1T-TiSe2 (P-3m1), at 4 GPa, started as octahedral (1T) by rev-vdW-DF2 → density of states within about 0.2 eV of the Fermi energy 0.331 states/eV per atom, Fermi-surface average of v<sub>F</sub> 4.313 10⁵ m/s, enthalpy relative to the R-3m phase -77.70 meV atom⁻¹
tetragonal CaNi<sub>2</sub>AlIn (I-4m2) by AM05 → theoretical electronic band gap 0.00 eV
trigonal AlGaN<sub>2</sub> (P3m1), P3m1 order with 50% unlike pairs by GGA-PBEsol → relative energy taking the P3m1 atomic ordering with 25% unlike-species pairs as zero 1.445 meV atom⁻¹
orthorhombic BaYLiTe<sub>3</sub> (Cmcm) by PET-OMAD-S (machine-learned potential) → polycrystalline shear modulus in the Voigt-Reuss-Hill approximation 18.68 GPa, VRH Young's modulus 47.51 GPa, ν (Hill average) 0.272, longitudinal acoustic velocity (polycrystalline average) 3.292 km s⁻¹, S-wave velocity of the polycrystalline material 1.843 km s⁻¹, θ<sub>D</sub> from elastic constants 194.4 K